Computed values

r2SCAN+rVV10 gives SnTeSe4 (C2/m) a mass-specific isochoric heat capacity at 298 K of 0.257 J/(g K).
DFT-r2SCAN gives SrAl2O4 (P21) a mass-specific isochoric heat capacity at 298 K of 0.591 J/(g K).
r2SCAN+U predicts that MnP$_2$O$_8$ (C2/c) has a mass-specific isochoric heat capacity at 298 K of 0.696 J/(g K).
DFT-r2SCAN predicts that β-SrCN$_2$ (R$\bar{3}$m) has a mass-specific isochoric heat capacity at 298 K of 0.547 J/(g K).
DFT-r2SCAN predicts that CrY$_6$Si$_2$S$_{14}$ (P1) has a mass-specific isochoric heat capacity at 298 K of 0.467 J/(g K).
DFT-r2SCAN gives BiLaO$_2$Te (I4mm) a mass-specific isochoric heat capacity at 298 K of 0.222 J/(g K).
DFT-r2SCAN gives NASICON NaTi$_2$P$_3$O$_{12}$ a mass-specific isochoric heat capacity at 298 K of 0.728 J/(g K).
r2SCAN+rVV10 gives PO2F (P212121) a mass-specific isochoric heat capacity at 298 K of 0.770 J/(g K).
DFT-r2SCAN gives Mg2GeSiN4 (Pmn21) a mass-specific isochoric heat capacity at 298 K of 0.622 J/(g K).
r2SCAN+rVV10 predicts that CdAg$_2$SiTe$_2$Se$_2$ (Fmm2) has a mass-specific isochoric heat capacity at 298 K of 0.246 J/(g K).
DFT-r2SCAN gives Rb2SrP2O6 (C2/m) a mass-specific isochoric heat capacity at 298 K of 0.490 J/(g K).
DFT-r2SCAN gives K3Ho(PO4)2 (P21/m) a mass-specific isochoric heat capacity at 298 K of 0.534 J/(g K).
r2SCAN+rVV10 predicts that Ag2HgSI2 (Cmc21) has a mass-specific isochoric heat capacity at 298 K of 0.206 J/(g K).
DFT-r2SCAN gives danburite (CaSi$_2$B$_2$O$_8$) a mass-specific isochoric heat capacity at 298 K of 0.744 J/(g K).
DFT-r2SCAN predicts that CuY$_3$O$_6$ (P$\bar{1}$) has a mass-specific isochoric heat capacity at 298 K of 0.461 J/(g K).
r2SCAN+rVV10 gives YLaSe$_3$ (Pnma) a mass-specific isochoric heat capacity at 298 K of 0.259 J/(g K).
DFT-r2SCAN gives SnAsO$_4$F (Pnma) a mass-specific isochoric heat capacity at 298 K of 0.465 J/(g K).